Calculated properties

* Th3P4-type Ti$_{3}$N$_{4}$ (space group I$\bar{4}$3d), temperature: 300, carriers: electrons, doping: 19: r2SCAN meta-GGA mobility of electrons at 300 K by AMSET along the second-best axis 413 cm²/(V s), share of polar phonons in the pure crystal's scattering of electrons at 300 K 96 %, rate at which polar phonons scatter electrons in the pure crystal at 300 K 8.6 per ps, mobility with 10¹⁹ electrons per cm³ at 300 K by AMSET 390 cm²/(V s), conductivity with 10¹⁹ electrons per cm³ at 300 K by AMSET 625 S/cm, peak power factor with electrons at 300 K by AMSET along the best axis 27.6 μW/(cm K²)